C8H22MnSi2 in No. 2 by r2SCAN+rVV10 -> spacing between the uppermost valence band and the next one of like spin 0.17 eV